When a surface W atom (bonded to 10 W, and to O of the adsorbate; 0.1 Å above the adsorbate-free surface's top heavy atom; one of 2 alike) beside intact adsorbed hexafluoroacetylacetone (enol) on bare W(110) (coverage 0.88 per nm²) is calculated with RPBE ΔSCF on r2SCAN+rVV10 geometries (remark: its lab check passed, but had no case like this), the tungsten 4f7/2 electron binding energy below the Fermi level after calibration against a single experimental peak is 31.39 eV and the W 4f7/2 BE shift from the substrate signal is 0.00 eV.